Calculated properties

When Bi2Cl (space group Pnma, no. 62) is calculated with HSEsol, the magnetization M is 0.00 Bohr magnetons per atom. We ran r2SCAN on Ca2Ir2Ge (space group Immm) and found that its K0 is 106 GPa. When demicheleite-(I) (BiSI) is calculated with HSE06, the theoretical electronic band gap is 2.51 eV. In experiments on it, the optical gap is 1.58 eV (light polarised E perpendicular to c). When TlNbOCl4 (space group C2) is calculated with r2SCAN+rVV10, the heat of formation is -1.80 eV atom⁻¹. When NaMnZnSb2 (space group P3m1, no. 156) is calculated with r2SCAN, the magnetization M is 0.81 Bohr magnetons per atom. When LiCrS2 (space group P-3m1, no. 164) is calculated with PBE, the maximum local magnetic moment is 2.54 Bohr magnetons, the Js is 0.00 T and the magnetic energy difference ΔE = E_other − EFM (lowest-energy other order) is -42 meV per magnetic atom. When it is measured, the ordered moment is 2.26 μB (for Cr, powder neutron diffraction). We ran HSEsol on MgInAlTe4 (space group I-4, no. 82) and found that its heat of formation is -0.65 eV atom⁻¹. We ran r2SCAN+rVV10 on CsCl-type VMn and found that its heat of formation is -0.23 eV atom⁻¹. When KBr·2H2O (space group I-42d) is calculated with r2SCAN, the magnetization M is 0.00 Bohr magnetons per atom. We ran r2SCAN+U, from the elastic constants on AcBi2NiReO9 (space group P21, no. 4) and found that its longitudinal sound velocity vl (polycrystalline average) is 3.92 km s⁻¹, its polycrystalline transverse sound velocity is 2.31 km s⁻¹ and its Debye temperature (TD) derived from the elastic tensor is 315 K. We ran r2SCAN on La2ReRuSi2 (space group P-4m2, no. 115) and found that its volume per atom is 22.0 Å³ per atom. We ran r2SCAN+rVV10 on RaBa2Sb2 (space group Pnma) and found that its heat of formation is -1.24 eV atom⁻¹. When Hg2P2Se6 (space group C2/c, no. 15) is calculated with DD-RSH-CAM with spin-orbit coupling, the theoretical electronic band gap is 2.23 eV. We ran r2SCAN+U on MnAl2O4 spinel (space group Fd-3m) and found that its maximum local magnetic moment is 4.01 Bohr magnetons, its Js is 0.00 T and its magnetic energy difference ΔE = E_other − EFM (lowest-energy other order) is -28 meV per magnetic atom. When it is measured, the ordered moment is 3.3 μB (spinel, for Mn, neutron diffraction). We ran HSE06 on BaSrSbH (space group Cmcm, no. 63) and found that its theoretical electronic band gap is 1.13 eV. When Hg3TiS2F6 (space group P-3m1) is calculated with r2SCAN+rVV10, the theoretical electronic band gap is 3.34 eV. When Sb2Te3 (space group P4/m, no. 83) is calculated with r2SCAN+D4, the heat of formation is 0.15 eV atom⁻¹. When Sb2Te3 (rhombohedral, R-3m) is measured, the formation enthalpy is -56.5 kJ/mol (298 K). When Zr5InPb3 (space group P63/mcm, no. 193) is calculated with r2SCAN, the density is 9.59 g/cm^3, the E_compound − E_competing phases is -17 meV atom⁻¹, the cohesion energy is 4.78 eV atom⁻¹ and the density of states at the Fermi level is 0.58 per eV per atom. When Ag2Te (space group P212121, no. 19) is calculated with r2SCAN with spin-orbit coupling, the r²SCAN conduction-band-edge Rashba constant is 1.61 eV Å, the uniaxial spin fraction at the CB edge (r2SCAN) is 88 %, the overall uniaxial spin fraction at the conduction band minimum in r²SCAN is 86 % and the valley splitting at the valence band maximum (r2SCAN) is 0.000 meV. We ran r2SCAN+D4 on Cl2O4 (space group Pnma, no. 62) and found that its density is 2.21 g/cm^3 and its E_compound − E_competing phases is 247 meV atom⁻¹. When CuRu2O6 (space group P42/mnm, no. 136) is calculated with r2SCAN, the maximum local magnetic moment is 0.75 Bohr magnetons, the Js is 0.00 T, the absolute value of the spin polarization at EF is 0.0 % and the magnetic energy difference ΔE = E_other − EFM (lowest-energy other order) is -23 meV per magnetic atom. When K3Cu3PN (space group R3m) is calculated with HSEsol, the theoretical minimum direct band gap is 2.18 eV, the density is 3.50 g/cm^3 and the E_compound − E_competing phases is 115 meV atom⁻¹. We ran r2SCAN on HoRu2Ge2 (space group I4/mmm, no. 139) (remark: 4f levels left out) and found that its theoretical electronic band gap is 0.00 eV. We ran r2SCAN on RhPtBi3Te (space group P21, no. 4) and found that its magnetization M is 0.00 Bohr magnetons per atom. We ran r2SCAN+D3 on GdSBr (space group P21/c, no. 14) and found that its heat of formation is -2.29 eV atom⁻¹. When Ca2MnTeO6 (space group P21/c, no. 14) is calculated with HSE06, the heat of formation is -2.19 eV atom⁻¹. We ran r2SCAN+rVV10 on Cs2HgPdF6 (space group I4/mmm, no. 139) and found that its heat of formation is -2.20 eV atom⁻¹. We ran PBE on Li15Gd2Cu3 (space group P4/mmm, no. 123) and found that its heat of formation is -0.04 eV atom⁻¹. We ran r2SCAN on C36 MgNi2 (space group P63/mmc, no. 194) (remark: the magnetic order is undecided) and found that its magnetization M is 0.18 Bohr magnetons per atom. When Sr2PbI6 (space group R-3m) is calculated with r2SCAN+rVV10, the theoretical electronic band gap is 2.73 eV. We ran r2SCAN+DMFT on the frontier bands at 600 K, paramagnetic on LiVO2 (space group I41/amd, no. 141) (bands: r2scan, kelvin: 600) and found that its paramagnetic DMFT energy gap in a low-energy model of the frontier bands is 1.7 eV and its persistent local magnetic moment along one axis in the paramagnetic state (frontier-band DMFT) is 2 Bohr magnetons. We ran HISS on BaMgSi (space group Pnma, no. 62) and found that its theoretical bandgap energy Eg from HISS is 0.41 eV and its theoretical HISS minimum direct gap minus fundamental gap is 0.00 eV.